DFT results

LuZnPO in R-3m (-2.4% uniaxial strain along [1-100], other dimensions held) was studied in HSE06, where its computed band gap equals 1.6 eV.

B4VY in P6/mmm, hexagonal was studied in PBEsol, where its basal-plane ρλ equals 13.45 10⁻¹⁶ Ω m², its c-axis resistivity–mean free path product equals 33.10 10⁻¹⁶ Ω m², its Poisson's ratio (Voigt–Reuss–Hill average) equals 0.129, its longitudinal sound velocity vl (polycrystalline) equals 9.857 km s⁻¹, its polycrystalline transverse sound velocity equals 6.435 km s⁻¹ and its elastic Debye temperature θD equals 992.7 K.